CaGeTe2 (space group Pm); r²SCAN+rVV10; heat of formation: -0.95 eV per atom
InCuGeSe4 (space group I-4); r²SCAN+rVV10; heat of formation: -0.45 eV per atom